[OFR2] Mg2Cd4S5Se [Cm], neutral Mg interstitial, 36-atom cell: calculated energy gap between occupied and unoccupied states = 0.000 eV
[HSE06] InMn2GaO6 [R3], neutral antisite In on the Mn sublattice (site 1 of 2), 40 atoms/cell: calculated energy gap between occupied and unoccupied states = 0.000 eV, net spin magnetization integrated over the cell = 28 Bohr magnetons, largest atomic spin magnetic moment = 4.441 Bohr magnetons
[HSE06] CsMnO6At [P312]: calculated energy gap between occupied and unoccupied states = 2.076 eV, largest atomic spin magnetic moment = 2.902 Bohr magnetons
[HSE06] In6NP4As [P3m1], Ge replacing In (site 2 of 6), site fraction 1/18: calculated energy gap between occupied and unoccupied states = 0.000 eV